Simulation summary

Crystal & Symmetry & Case & Theory & Remark & Result \\
\hline
Cd2Zn2S3Se & P3m1 & neutral Cd-on-Zn antisite (next to 4 S), 32-atom cell, from the pure elements & r2SCAN+D4 & doubtful: it includes the strain energy of another functional's geometry & defect formation energy 0.18 eV \\
Sc2HfGe2 & P4/mbm & (100) surface, 10.7 Å film & PBEsol & - & electronic density of states near the Fermi level (within about 0.2 eV) 1.290 states/eV per atom \\